{"compound": "InGa5AlSb7", "space_group": "R3m", "method": "DFT-HSE06", "theoretical band gap [eV]": 0.59}
{"compound": "MgMo2Au3", "space_group": "P4/mmm", "method": "DFT-r2SCAN", "formation energy [eV per atom]": 0.06}
{"compound": "zinc-blende BeS", "space_group": "F-43m", "system": "+2% uniaxial strain along [110], other dimensions held", "method": "DFT-r2SCAN", "mean distance to the nearest neighbour [Å]": 2.115, "shortest distance from Be to its first shell of neighbours [Å]": 2.115, "longest distance from Be to its first shell of neighbours [Å]": 2.133}
{"compound": "MnNbVO6", "space_group": "P1", "system": "at the lattice parameters of CuNbVO6", "method": "BEEF-vdW", "magnetic moment [μB per atom]": 0.56}
{"compound": "InGaBi2", "space_group": "I-42d", "method": "DFT-HSE06", "density of states within about 0.2 eV of the Fermi level [states/eV per atom]": 0.024}
{"compound": "CuSi", "space_group": "Immm", "system": "pressure: 7.5 GPa", "method": "DFT-PBEsol", "lowest optical phonon at the zone centre (negative if imaginary) [cm⁻¹]": 99.39}
{"compound": "Pb3Ge2Si", "space_group": "P3m1", "system": "at the lattice parameters of Sn3Ge2Si", "method": "PBEsol+D3(BJ)", "density of states within about 0.2 eV of the Fermi level [states/eV per atom]": 0.092}
{"compound": "Al3InGa2As2P4", "space_group": "C2", "method": "GFN1-xTB (tight binding)", "volume [Å³ per atom]": 22.5}
{"compound": "HfTiSi", "space_group": "I4/mmm", "method": "r²SCAN+SOC", "formation energy [eV per atom]": -0.76}
{"compound": "Al3PSb2", "space_group": "I-4m2", "system": "pressure: 1.5 GPa", "method": "DFT-PBEsol", "remark": "without LO-TO splitting", "highest zone-center phonon [cm⁻¹]": 388}
{"compound": "AlInO3", "space_group": "P6_3/mmc", "method": "DFT-HSE06", "remark": "without LO-TO splitting", "highest zone-center phonon [cm⁻¹]": 785}
{"compound": "monoclinic AlNbO4", "space_group": "C2/m", "method": "PBE0+SOC", "theoretical smallest direct gap [eV]": 6.127}
{"compound": "AgCd2GaO4", "space_group": "I-42m", "method": "optB86b-vdW", "remark": "doubtful: it includes the strain energy of another functional's geometry", "formation energy [eV per atom]": -1.21}
{"compound": "AlBN2", "space_group": "Pmc21", "method": "CHGNet 0.3.0 (machine-learned potential)", "volume [Å³ per atom]": 8.2}
{"compound": "In2SbTe", "space_group": "P4/mmm", "method": "PET-OMAD-S (machine-learned potential)", "volume [Å³ per atom]": 28.1}
{"compound": "RbBe2F5", "space_group": "C2", "system": "+4.5% shear strain between [010] and [100]", "method": "DFT-HSE06", "theoretical smallest direct gap [eV]": 9.615}
{"compound": "monoclinic HfO2", "method": "DFT (LDA)", "remark": "doubtful: the pseudopotential, basis or grid may have caused an error", "formation energy [eV per atom]": -4.02, "experimental value": "formation enthalpy -1144.7 kJ/mol (monoclinic, 298 K)"}
{"compound": "Si3GeSn2", "space_group": "P3m1", "method": "GFN1-xTB (tight binding)", "shear modulus (Hill average) [GPa]": 24.31, "Young's modulus (Hill average) [GPa]": 65.03, "elastic constant C11 [GPa]": 101.2, "elastic constant C12 [GPa]": 48.39, "elastic constant C13 [GPa]": 46.68, "elastic constant C33 [GPa]": 114.8}
{"compound": "RbIF6", "space_group": "R-3", "method": "DFT-PBEsol", "theoretical smallest direct gap [eV]": 4.081}
{"compound": "InGaAlP2As", "space_group": "Cm", "method": "DFT-r2SCAN", "formation energy [eV per atom]": -0.51}
{"compound": "NaSbSe2", "space_group": "R-3m", "system": "+0.75% biaxial strain in the (11-20) plane", "method": "Hartree-Fock", "remark": "without LO-TO splitting", "highest zone-center phonon [cm⁻¹]": 204}
{"compound": "hexagonal close-packed Al", "system": "-1.6% [0001] uniaxial strain", "method": "vdW-DF2", "lowest optical phonon at the zone centre (negative if imaginary) [cm⁻¹]": 124.7}
{"compound": "BaRuAs", "space_group": "P4/nmm", "system": "at the lattice parameters of BaRuP", "method": "WC", "density of states within about 0.2 eV of the Fermi level [states/eV per atom]": 0.708}
{"compound": "In4PAs2Sb", "space_group": "P-4m2", "method": "r²SCAN+D4", "volume [Å³ per atom]": 29.0}
{"compound": "Hg2SeTe", "space_group": "P3m1", "method": "DFT (LDA)", "volume [Å³ per atom]": 30.9}
{"compound": "W2IrCu", "space_group": "I4/mmm", "method": "MACE-MPA-0 (machine-learned potential)", "formation energy [eV per atom]": 0.08}
{"compound": "Cs4Sn4Br5Cl7", "space_group": "Pm", "method": "DFT-r2SCAN", "mean electronic relative permittivity": 3.556, "long-wavelength refractive index (mean over directions)": 1.886}
{"compound": "Ca2CdSeO6", "space_group": "R-3", "method": "DFT-HSE06", "bulk modulus [GPa]": 132}
{"compound": "GeF4", "space_group": "I-43m", "system": "pressure: 1 GPa", "method": "DFT (LDA)", "theoretical smallest direct gap [eV]": 4.787}
{"compound": "CN", "space_group": "Pnnm", "system": "-4.5% biaxial strain parallel to (010), zero out-of-plane strain", "method": "DFT-PBEsol", "energy relative to the unstrained cell [meV/atom]": 95.02, "mean in-plane stress, positive in tension [GPa]": -59.71}
{"compound": "Ag2CdGeS2Se2", "space_group": "Fmm2", "method": "DFT-r2SCAN", "volume [Å³ per atom]": 24.7}
{"compound": "Nb3Pt4", "space_group": "I4/mmm", "method": "MACE-MPA-0 (machine-learned potential)", "formation energy [eV per atom]": -0.56}